DFT-HSE06 gives the point defect Cu_Si in zinc-blende Si0.5Ge0.5 (F-43m) (an ordered alloy, charge 0, spin 1/2, about Cs symmetry, nucleus: Ge with 4 Si at 2.40 to 2.41 Å, 3.95 Å from the atom with the most spin) (remark: not the lowest state that a search found; not HSE06's ground state; probably depends on the cell's size; a mean over unlike nuclei or directions; sensitive to the k-mesh; rough, as it's sensitive to the k-mesh; the isotropic part lacks core polarization) a ⁷³Ge A-tensor principal component with the smallest absolute value of -3.81 MHz, a ⁷³Ge principal hyperfine coupling constant of intermediate magnitude of -4.02 MHz and a principal component of A(⁷³Ge) with the largest absolute value of -10.2 MHz.